Simulation summary

With r²SCAN, we obtain for cubic RbClO4 in F-43m a powder d_eff of 0.37 pm/V, a maximum SHG coefficient d for parallel pump and harmonic polarizations of 0.51 pm/V, a refractive index n of 1.437 and a Miller's ratio of 0.309 pm/V. Experimentally, RbClO4 (orthorhombic) has a refractive index of 1.4701 (at 589 nm, single value).